First-principles data

According to PET-MAD-S 1.6 (machine-learned potential), Ba4N2HI (R-3m) (remark: without LO-TO splitting) has a highest optical phonon frequency at Γ of 729 cm⁻¹.